First-principles data

LAK predicts that an As_{Si} center in Sn₃Ge₂Si (P3m1) (1 in 4) has a DOS within ~0.4 eV of EF of 0.156 states/eV per atom.
revPBE gives a N_{O} center in CuO (F-43m) (25% N) a DOS within ~0.4 eV of EF of 0.790 states/eV per atom.
DFT-LDA predicts that Al substituting for Si in TaSiC2 (P63mc) (1 in 8) has a DOS within ~0.4 eV of EF of 0.337 states/eV per atom.
GGA-PBE gives HfZr₂N₃ (P2/m) a DOS within ~0.4 eV of EF of 0.321 states/eV per atom.
DFT-LDA gives Hf substituting for Sc (site 3 of 3) in Sc2Nb2BC (Cm) (25% Hf) a DOS within ~0.4 eV of EF of 0.567 states/eV per atom.
DFT-LDA predicts that PtCoO₂ (R-3m) has a DOS within ~0.4 eV of EF of 0.233 states/eV per atom.
GGA-PBE predicts that Fe (I4/mmm) has a DOS within ~0.4 eV of EF of 1.273 states/eV per atom and a maximum local spin moment of 1.585 μB. Experiment gives Fe (γ (fcc), Fm-3m) an ordered moment of 0.7 μB (for Fe, approximate, metastable γ-Fe at low temperature).
GGA-PBEsol predicts that ordered Ge₂.₅Si₁.₅C (Cm) has a DOS within ~0.4 eV of EF of 0.082 states/eV per atom.
GGA-PBEsol predicts that Ta₃WMo₃ (R3m) has a DOS within ~0.4 eV of EF of 0.524 states/eV per atom.
LDA+SOC gives RbSrAu₁₀ (P6/mmm) (remark: doubtful) a DOS within ~0.4 eV of EF of 0.333 states/eV per atom.
GGA-PBE predicts that WCo2Ni2Si7 (R3m) has a DOS within ~0.4 eV of EF of 0.328 states/eV per atom.
r2SCAN+SOC gives a Zn_{Si} center (next to 2 Co and 2 Ni) in CoNi₂Si₆ (Immm) (1 in 24) a DOS within ~0.4 eV of EF of 0.169 states/eV per atom.